Calculated properties

NbC/AlN(0001) metal-semiconductor junction / r2SCAN meta-GGA / interface energy: 1.39 J/m²
AuIn2/H-terminated diamond(111) metal-semiconductor junction / r2SCAN meta-GGA / interface energy: -0.44 J/m²
Ti4P3/GaN(10-10) metal-semiconductor junction / r2SCAN meta-GGA / interface energy: 0.99 J/m²
ScPd/InAlAs2(001) metal-semiconductor junction / r2SCAN meta-GGA / interface energy: 0.03 J/m²
Hf5Ge3/Ge(001) metal-semiconductor junction / r2SCAN meta-GGA / interface energy: 0.56 J/m²
TaS2 on Ge(110) / r2SCAN meta-GGA / interface energy: 0.71 J/m²
WC/Ga2AsSb(001) metal-semiconductor junction / r2SCAN meta-GGA / interface energy: 2.57 J/m²
Mo2N/α-Ga2O3(0001) metal-semiconductor junction / r2SCAN meta-GGA / interface energy: 1.92 J/m²
Sb/BAs(001) metal-semiconductor junction / r2SCAN meta-GGA / interface energy: 0.77 J/m²
VNi2Ga on AlGaN2(0001) / r2SCAN meta-GGA / interface energy: 1.77 J/m²
Ir2Si/AlGaAs2(110) metal-semiconductor junction / r2SCAN meta-GGA / interface energy: 1.12 J/m²
TiSi/BAs(110) metal-semiconductor junction / r2SCAN meta-GGA / interface energy: -0.02 J/m²